Calculated properties

| Formula | Space group | System | Functional | Remark | Result |
|---|---|---|---|---|---|
| MoSn₂S₆ | C2/m, monoclinic | -3.6% biaxial strain in the (001) plane, other dimensions held | rev-vdW-DF2 | - | magnetic moment per atom 0.07 μB per atom |
| MnCoNi₂ | Pmmm, orthorhombic | -1% uniaxial strain along [100] | SevenNet-0 (machine-learned potential) | - | cell volume per atom 11.1 Å³ per atom |
| ordered Sc₀.₂₅Al₀.₇₅N | Pm, monoclinic | - | HSE06 hybrid DFT | - | calculated smallest direct gap 5.066 eV |
| VMoGeSi₃ | Amm2, orthorhombic | at 3 GPa | DFT (PBEsol) | - | cell volume per atom 13.1 Å³ per atom |
| BaSrMg₄Bi₄ | P-3m1, trigonal | - | DFT (PBEsol) | - | conduction-band effective mass 0.03 m₀ |
| CdZnGa₄O₈ | C2/m, monoclinic | +1% biaxial strain in the (001) plane | DFT (PBE) | - | ΔE vs. the undeformed cell 1.917 meV/atom; mean in-plane stress (negative in compression) 2.895 GPa |
| Sn₂CO₆ | C222, orthorhombic | - | r2SCAN+D3(BJ) | doubtful | mh* (harmonic average over directions) 4.767 m₀ |
| Cd₂WMoO₈ | P2, monoclinic | -1.2% uniaxial strain along [001] | DFT (PBEsol) | - | cell volume per atom 12.4 Å³ per atom |
| CoCuAl₂ | P4/mmm, tetragonal | - | SevenNet-l3i5 (machine-learned potential) | doubtful: it relaxed to a cell whose proportions differ from the given one's by over 8% | heat of formation -0.47 eV atom⁻¹ |
| GeBr4 | P21/c | at 1 GPa | revTPSS | - | calculated band gap 3.16 eV |
| Y₃InN₄ | Cmmm, orthorhombic | - | r2SCANh | - | calculated smallest direct gap 1.910 eV |
| MgZn₃HfO₆ | R3m, rhombohedral | - | RPBE | - | cell volume per atom 12.6 Å³ per atom |
| Y₆ScInN₈ | R-3m, rhombohedral | - | PET-OMat-S (machine-learned potential) | - | cell volume per atom 14.1 Å³ per atom |
| GeSi₂ | P3m1, trigonal | -2.4% biaxial strain in the (11-20) plane, other dimensions held | PET-OMAD-S (machine-learned potential) | - | ΔE vs. the undeformed cell 15.30 meV/atom; mean in-plane stress (negative in compression) -5.152 GPa |
| GaY₂N₃ | P3m1, trigonal | - | DFT (PBEsol) | without LO-TO splitting | highest-frequency Γ mode without LO–TO splitting 650 1/cm |
| Sc₄InAlN₆ | C2/m, monoclinic | - | r2SCAN meta-GGA | - | static k value 43.1 |
| ZrTi3Si2Ge2 | Pm | - | r2SCAN meta-GGA | - | cell volume per atom 16.1 Å³ per atom |
| Ir₂CoNi₅Si₈ | Pm, monoclinic | +1% uniaxial strain along [010] | DFT (PBE) | - | density of electronic states g(E) within roughly 0.4 eV on either side of the Fermi level 0.321 states/eV per atom; ΔE vs. the undeformed cell 0.338 meV/atom; uniaxial tensile stress (negative in compression) 0.808 GPa |
| sodium chromite (NaCrO₂) | C2/m, monoclinic | +3% uniaxial strain along [001] | DFT (PBEsol) | doubtful | conduction-band effective mass 1.53 m₀ |
| FeMn₂Ni | P4/mmm, tetragonal | - | SevenNet-l3i5 (machine-learned potential) | not the ground state; doubtful: it relaxed to a cell whose proportions differ from the given one's by over 8% | lowest zone-center optical phonon frequency (negative if imaginary) -162.8 1/cm |
| K₂AgBr₃ | P-3m1, trigonal | on the lattice of K2AgCl3 | DFT (PBEsol) | without LO-TO splitting | highest-frequency Γ mode without LO–TO splitting 198 1/cm |
| MgCd₂HgS₄ | P1, triclinic | P1 order with 56% unlike pairs | DFT (PBEsol) | - | total-energy difference E − E(ordered Cm) -0.186 meV/atom |
| ordered AlSb₀.₅As₀.₅ | P-4m2, tetragonal | at 4 GPa | DFT (PBE) | - | cell length a 4.147 Å; cell parameter along the c axis 5.858 Å; density 4.131 g cm⁻³; nearest-neighbor distance averaged over all atoms 2.507 Å; average distance from the Al site to its 4 nearest neighbors 2.540 Å |
| Al3BAs4 | P-43m | - | DFT-LDA | - | bulk modulus B 87 GPa |